Simulation summary

1. lorándite TlAsS₂, at the r2SCAN+rVV10 geometry: G₀W₀@r2SCAN theoretical minimum direct band gap 2.69 eV [experiment: band gap 1.8 eV (lorandite)]